DFT results

Calculations on rhombohedral NbSiC2 (R3m, No. 160) with DFT-PBE (remark: without LO-TO splitting) yield an ω_max(Γ) of 683 1/cm. With DFT-PBEsol, we obtain for a Cl_F center in tetragonal KAuF4 (I4/mcm, No. 140) (1 out of 16) (remark: doubtful: it includes the strain energy of another functional's geometry) a substitution energy of 1.43 eV.